{"compound": "monoclinic InGaZnO4 (IGZO)", "space_group": "P2/m, No. 10", "system": "complex of a substitutional lithium impurity at the zinc site and a substitutional tin impurity at the indium site, cation-ordered structure, lowest-energy configuration for each charge state", "method": "HSEsol", "remark": "the pair may not be bound; the supercell may bias an open shell's anisotropy; not checked against measurements", "P_min (q = +2, EF at VBM), lowest principal value of the elastic dipole tensor Pij (P > 0 for expansion) [eV]": -3.9, "middle of the three eigenvalues of the elastic dipole P, charge state q = +2, Fermi level pinned at the VBM, P > 0 for expansion [eV]": 0.3, "P1 in the +2 charge state for EF = Ev (elastic dipole principal values ordered P1 ≥ P2 ≥ P3, positive for dilatation of the crystal) [eV]": 9.8}
{"compound": "4H-silicon carbide", "space_group": "P63mc, No. 186", "system": "complex of a substitutional boron impurity at the carbon site and a substitutional oxygen impurity at the carbon site, charge-state-specific ground-state geometry", "method": "DD-r²SCAN", "remark": "not checked against measurements", "P_min (q = -1, EF at VBM), lowest principal value of the elastic dipole tensor Pij (P > 0 for expansion) [eV]": -5.2, "middle of the three eigenvalues of the elastic dipole P, charge state q = -1, Fermi level pinned at the VBM, P > 0 for expansion [eV]": 12.5, "P1 in the -1 charge state for EF = Ev (elastic dipole principal values ordered P1 ≥ P2 ≥ P3, positive for dilatation of the crystal) [eV]": 26.9}
{"compound": "ferroelectric orthorhombic hafnium oxide", "system": "complex of a substitutional aluminum impurity at the hafnium site and a substitutional nitrogen impurity at the oxygen site, charge-state-specific ground-state geometry", "method": "HSE", "remark": "the supercell may bias an open shell's anisotropy; not checked against measurements", "P_min (q = +1, EF at VBM), lowest principal value of the elastic dipole tensor Pij (P > 0 for expansion) [eV]": 0.3, "middle of the three eigenvalues of the elastic dipole P, charge state q = +1, Fermi level pinned at the VBM, P > 0 for expansion [eV]": 1.6, "P1 in the +1 charge state for EF = Ev (elastic dipole principal values ordered P1 ≥ P2 ≥ P3, positive for dilatation of the crystal) [eV]": 4.2}
{"compound": "AlN (aluminum nitride)", "system": "substitutional technetium impurity at the aluminum site, charge-state-specific ground-state geometry", "method": "DD-r²SCAN", "remark": "not checked against measurements", "P_min (q = +1, EF at VBM), lowest principal value of the elastic dipole tensor Pij (P > 0 for expansion) [eV]": 3.7, "middle of the three eigenvalues of the elastic dipole P, charge state q = +1, Fermi level pinned at the VBM, P > 0 for expansion [eV]": 5.4, "P1 in the +1 charge state for EF = Ev (elastic dipole principal values ordered P1 ≥ P2 ≥ P3, positive for dilatation of the crystal) [eV]": 6.8}
{"compound": "GaN (gallium nitride)", "system": "substitutional manganese impurity at the gallium site, charge-state-specific ground-state geometry", "method": "HSE", "remark": "not checked against measurements", "P_min (q = 0), lowest principal value of the elastic dipole tensor Pij (P > 0 for expansion) [eV]": -2.1, "middle principal value of the elastic dipole tensor Pij at q = 0 (positive = expands the crystal) [eV]": 3.3, "elastic dipole tensor, max. principal value (q = 0, > 0 for expansion) [eV]": 4.1}
{"compound": "monoclinic gallium oxide", "system": "substitutional selenium impurity at the oxygen site, charge-state-specific ground-state geometry", "method": "r²SCAN", "remark": "not checked against measurements", "P_min (q = 0), lowest principal value of the elastic dipole tensor Pij (P > 0 for expansion) [eV]": 14.7, "middle principal value of the elastic dipole tensor Pij at q = 0 (positive = expands the crystal) [eV]": 16.8, "elastic dipole tensor, max. principal value (q = 0, > 0 for expansion) [eV]": 23.1}
{"compound": "bixbyite indium oxide", "space_group": "Ia-3, No. 206", "system": "substitutional cadmium impurity at the indium site, charge-state-specific ground-state geometry", "method": "r²SCAN", "remark": "not checked against measurements", "P_min (q = -1, EF at VBM), lowest principal value of the elastic dipole tensor Pij (P > 0 for expansion) [eV]": 3.3, "middle of the three eigenvalues of the elastic dipole P, charge state q = -1, Fermi level pinned at the VBM, P > 0 for expansion [eV]": 4.4, "P1 in the -1 charge state for EF = Ev (elastic dipole principal values ordered P1 ≥ P2 ≥ P3, positive for dilatation of the crystal) [eV]": 4.5}
{"compound": "diamond (carbon)", "system": "divacancy (V2), charge-state-specific ground-state geometry", "method": "HSE", "P_min (q = -2, EF at VBM), lowest principal value of the elastic dipole tensor Pij (P > 0 for expansion) [eV]": -2.6, "middle of the three eigenvalues of the elastic dipole P, charge state q = -2, Fermi level pinned at the VBM, P > 0 for expansion [eV]": 1.0, "P1 in the -2 charge state for EF = Ev (elastic dipole principal values ordered P1 ≥ P2 ≥ P3, positive for dilatation of the crystal) [eV]": 1.0}
{"compound": "corundum (alumina)", "system": "complex of an aluminum vacancy and hydrogen in an interstitial position, charge-state-specific ground-state geometry", "method": "r²SCAN", "remark": "the spin is unsure; the supercell may bias an open shell's anisotropy; not checked against measurements", "P_min (q = 0), lowest principal value of the elastic dipole tensor Pij (P > 0 for expansion) [eV]": 1.2, "middle principal value of the elastic dipole tensor Pij at q = 0 (positive = expands the crystal) [eV]": 4.3, "elastic dipole tensor, max. principal value (q = 0, > 0 for expansion) [eV]": 6.5}
{"compound": "monoclinic HfZrO4 (HZO)", "space_group": "Pc, No. 7", "system": "substitutional sulfur impurity at the oxygen site, ordered alloy, lowest-energy configuration for each charge state", "method": "HSE", "remark": "not checked against measurements", "P_min (q = 0), lowest principal value of the elastic dipole tensor Pij (P > 0 for expansion) [eV]": 1.6, "middle principal value of the elastic dipole tensor Pij at q = 0 (positive = expands the crystal) [eV]": 14.0, "elastic dipole tensor, max. principal value (q = 0, > 0 for expansion) [eV]": 22.1}
{"compound": "Si (silicon)", "system": "complex of substitutional antimony and fluorine in an interstitial position, charge-state-specific ground-state geometry", "method": "HSE", "remark": "the pair may not be bound", "P_min (q = +2, EF at VBM), lowest principal value of the elastic dipole tensor Pij (P > 0 for expansion) [eV]": 11.5, "middle of the three eigenvalues of the elastic dipole P, charge state q = +2, Fermi level pinned at the VBM, P > 0 for expansion [eV]": 11.6, "P1 in the +2 charge state for EF = Ev (elastic dipole principal values ordered P1 ≥ P2 ≥ P3, positive for dilatation of the crystal) [eV]": 23.8}
{"compound": "m-zirconia", "system": "complex of a substitutional nitrogen impurity at the oxygen site and hydrogen in an interstitial position, charge-state-specific ground-state geometry", "method": "r²SCAN", "remark": "not checked against measurements", "P_min (q = +2, EF at VBM), lowest principal value of the elastic dipole tensor Pij (P > 0 for expansion) [eV]": 0.3, "middle of the three eigenvalues of the elastic dipole P, charge state q = +2, Fermi level pinned at the VBM, P > 0 for expansion [eV]": 5.2, "P1 in the +2 charge state for EF = Ev (elastic dipole principal values ordered P1 ≥ P2 ≥ P3, positive for dilatation of the crystal) [eV]": 8.9}
{"compound": "α-quartz silica", "space_group": "P3221, No. 154", "system": "complex of a substitutional carbon impurity at the silicon site and copper in an interstitial position, charge-state-specific ground-state geometry", "method": "HSE", "remark": "the supercell may bias an open shell's anisotropy; not checked against measurements", "P_min (q = 0), lowest principal value of the elastic dipole tensor Pij (P > 0 for expansion) [eV]": -4.7, "middle principal value of the elastic dipole tensor Pij at q = 0 (positive = expands the crystal) [eV]": 7.7, "elastic dipole tensor, max. principal value (q = 0, > 0 for expansion) [eV]": 11.3}